Crystal  Space group  Method  Electronic density of states near the Fermi level (within about 0.4 eV) [states/eV per atom]
TaNb3Ru4  I4/mmm  PBEsol  1.071